Formula & Symmetry & Theory & Result \\
\hline
Lu₃S₄ & C2/m & SevenNet-l3i5 (machine-learned potential) & formation energy per atom -2.06 eV atom⁻¹ \\
CdZn₃SeTe₂S & Pm & PBEsol & formation energy per atom -0.51 eV atom⁻¹ \\
BiCuOTe & P4/nmm & r2SCAN & formation energy per atom -0.62 eV atom⁻¹ \\
Ba₂CuPtGe₆ & Amm2 & MACE-MPA-0 (machine-learned potential) & mean atomic volume 22.2 Å^3/atom \\